NbTe3I [P-1]; r2SCAN+rVV10; crystal density: 5.73 g cm⁻³; E_coh per atom: 3.54 eV/atom
Al3Ca2O6 [I-43m]; r²SCAN; crystal density: 2.35 g cm⁻³; decomposition energy (negative if stable): 55 meV/atom; E_coh per atom: 6.07 eV/atom
NaVO3 [R-3]; r2SCAN+rVV10; crystal density: 3.63 g cm⁻³; decomposition energy (negative if stable): 29 meV/atom; E_coh per atom: 5.41 eV/atom [lab value: NaVO3 (β, metamunirite, Pnma): density 2.92 g/cm³ (calculated from unit cell, X-ray)]
GaDyI3Br [P21/c]; r2SCAN+rVV10; crystal density: 4.86 g cm⁻³; decomposition energy (negative if stable): 60 meV/atom
SnP2S6 [Cc]; r2SCAN+rVV10; crystal density: 2.83 g cm⁻³; decomposition energy (negative if stable): 101 meV/atom; E_coh per atom: 3.50 eV/atom
Pb5MoNb2Te2 [P4/mmm]; r2SCAN+rVV10; crystal density: 9.95 g cm⁻³; decomposition energy (negative if stable): 104 meV/atom; E_coh per atom: 4.13 eV/atom; DOS at EF: 0.58 per eV per atom
Au5Si3 [C2/m]; r²SCAN; crystal density: 12.03 g cm⁻³; decomposition energy (negative if stable): 63 meV/atom; E_coh per atom: 3.82 eV/atom; DOS at EF: 0.24 per eV per atom
W2NdPrN6 [R3]; r2SCANh; crystal density: 9.65 g cm⁻³; decomposition energy (negative if stable): 0 meV/atom